Calculated properties

We ran r2SCAN+rVV10 on a disordered solid solution of Bi3SbGeTe7 (No. 164) and found that its mean nearest neighbour distances (Bi–Te) is 3.15 Å and its mean nearest neighbour distances (Sb–Te) is 3.10 Å.
We ran r2SCAN on a disordered solid solution of Bi0.2Lu1.8Sn2O7 (No. 227) and found that its mean nearest neighbour distances (Lu–O) is 2.40 Å and its mean nearest neighbour distances (Bi–O) is 2.50 Å.
We ran r2SCAN on a random alloy of Zn0.375Mg0.625Al2O4 (Fd-3m) and found that its mean nearest neighbour distances (Zn–O) is 1.95 Å and its mean nearest neighbour distances (Mg–O) is 1.94 Å.
When a disordered solid solution of Ca0.5Sr0.5WO4 (No. 88) is calculated with r2SCAN, the mean nearest neighbour distances (Sr–O) is 2.57 Å and the mean nearest neighbour distances (Ca–O) is 2.49 Å.